Computed values

WNi (Pmma, #51) was studied in HSE06 (remark: without LO-TO splitting), where its highest zone-center phonon frequency equals 251 cm⁻¹.
Within r2SCAN+D3(BJ)-ATM, Ta2Nb2W4B3C (Cm, #8) is found to have a volume of 13.5 Å³ per atom.
Within LDA, MoPt2Ni2 (C2/m, #12) (remark: doubtful: it includes the strain energy of another functional's geometry) is found to have a formation energy of -0.23 eV per atom.
Within PET-OMat-S (machine-learned potential), Cd2SO (P-4m2) is found to have a volume of 21.2 Å³ per atom.